SnGe2Si9 (Cm), Bi substituting for Sn, 1 in 4 by GFN1-xTB (tight binding) → theoretical gap between filled and empty levels 0.000 eV
ordered LaP0.75Sb0.25 (Pmmm), C_P (site 2 of 2), 1-in-12 replacement by HSE06 hybrid DFT → theoretical gap between filled and empty levels 0.000 eV
Ga5AlAsSb5 (Pm), Al_Ga⁰ (site 1 of 5), 24-atom simulation cell by DFT (PBEsol) → theoretical gap between filled and empty levels 0.027 eV
Ag2CdSnSTe3 (Cm), Zn substituting for Cd, 1 in 4 by HISS → theoretical gap between filled and empty levels 0.961 eV